First-principles data

Pt₂Pd₉Ag (P4/mmm, #123), neutral Ag-on-Pd antisite (site 4 of 4), supercell of 24 atoms; PBEsol; density of states within about 0.4 eV of the Fermi level 1.417 states/eV per atom
TaSi2 (P3112), Cr substituting for Ta, 1 in 9; HSE06; density of states within about 0.4 eV of the Fermi level 0.235 states/eV per atom
Ti₂VMo₂ (R-3m, #166), Ta atom occupying a Ti lattice site, 1/14 substitution; PBEsol; density of states within about 0.4 eV of the Fermi level 1.207 states/eV per atom
Ta₃Nb₄N₇ (Amm2, #38), O atom occupying a N lattice site (site 1 of 7), with 14.3% oxygen; PBEsol; density of states within about 0.4 eV of the Fermi level 0.218 states/eV per atom
HfZrTaTe6 (Cm); r²SCAN+rVV10; density of states within about 0.4 eV of the Fermi level 0.433 states/eV per atom
PtCu6 (R-3m); PBEsol; density of states within about 0.4 eV of the Fermi level 0.311 states/eV per atom
MnCo₃Se₄ (P-43m, #215), neutral Se-on-Co antisite, supercell of 32 atoms; PBEsol; density of states within about 0.4 eV of the Fermi level 0.830 states/eV per atom; spin polarisation near the Fermi level -4.85 %; net spin moment of the cell 3.963 μB; largest spin moment on one atom 1.398 μB
ZrPtPdIn (F-43m, #216), neutral Pd vacancy, supercell of 32 atoms; HISS; density of states within about 0.4 eV of the Fermi level 0.444 states/eV per atom
ZrIBr₂ (Cmcm, #63), S atom occupying a Br lattice site, 1/16 substitution; rVV10; density of states within about 0.4 eV of the Fermi level 0.457 states/eV per atom
La₃IrPt₂ (C2/m, #12), Pd atom occupying a Pt lattice site (site 2 of 2), 1/12 substitution; rev-vdW-DF2; density of states within about 0.4 eV of the Fermi level 0.584 states/eV per atom
YNi₃Cu₂ (P6/mmm, #191); vdW-DF3-opt1; density of states within about 0.4 eV of the Fermi level 0.759 states/eV per atom
HfRuPtSi2 (I-4m2), neutral Pt-on-Ru antisite, 45-atom cell; HSE06; density of states within about 0.4 eV of the Fermi level 0.276 states/eV per atom
ZrPd₆Zn (P4/mmm, #123), neutral interstitial O atom, supercell of 32 atoms; r2SCAN; density of states within about 0.4 eV of the Fermi level 0.519 states/eV per atom
SnGe₂Si₄ (P1, #1), As atom occupying a Sn lattice site (next to 1 Ge, 1 Si and 2 Sn), 1/4 substitution; HSE06; density of states within about 0.4 eV of the Fermi level 0.172 states/eV per atom
NbO (Pm-3m, #221), Er atom occupying a Nb lattice site, 1/12 substitution; HSE06 (remark: doubtful); density of states within about 0.4 eV of the Fermi level 0.314 states/eV per atom; spin polarisation near the Fermi level -34.27 %
La3Bi2Te (P-3m1), neutral Te vacancy, 24-atom cell; PBEsol; density of states within about 0.4 eV of the Fermi level 0.534 states/eV per atom
AlB₂ (P6/mmm, #191), Cu atom occupying an Al lattice site, 1/8 substitution; HSE06; density of states within about 0.4 eV of the Fermi level 0.096 states/eV per atom
Heusler Co₂MnGa (Fm-3m, #225), Pt atom occupying a Ga lattice site, 1/8 substitution; PBEsol; density of states within about 0.4 eV of the Fermi level 0.800 states/eV per atom; spin polarisation near the Fermi level 35.93 %; net spin moment of the cell 34.97 μB; largest spin moment on one atom 2.704 μB
Ta₃WRu₂ (P4/mmm, #123), neutral Ru-on-Ta antisite (14-fold site), supercell of 24 atoms; PBEsol; density of states within about 0.4 eV of the Fermi level 0.772 states/eV per atom
Hf₂ZrCo₃ (P4/mmm, #123), Ni atom occupying a Co lattice site (14-fold site), 1/12 substitution; PBEsol; density of states within about 0.4 eV of the Fermi level 0.947 states/eV per atom; spin polarisation near the Fermi level -3.21 %; net spin moment of the cell 6.682 μB; largest spin moment on one atom 0.895 μB
TiHf₂NbO₈ (Pmm2, #25), neutral O vacancy (site 6 of 8), supercell of 24 atoms; r²SCAN+SOC; density of states within about 0.4 eV of the Fermi level 0.233 states/eV per atom
ordered SnSSe₀.₇₅Te₀.₂₅ (Cm, #8); PBEsol; density of states within about 0.4 eV of the Fermi level 0.214 states/eV per atom
SrCuAs (P-6m2); PBEsol; density of states within about 0.4 eV of the Fermi level 0.249 states/eV per atom; shear modulus (Hill average) 42.26 GPa; Young's modulus (Hill average) 104.3 GPa; elastic constant C11 148.5 GPa; elastic constant C12 48.24 GPa; elastic constant C13 27.10 GPa
MgLaSn (P6₃/mmc, #194), Ag atom occupying a Mg lattice site, 1/12 substitution; PBEsol; density of states within about 0.4 eV of the Fermi level 0.533 states/eV per atom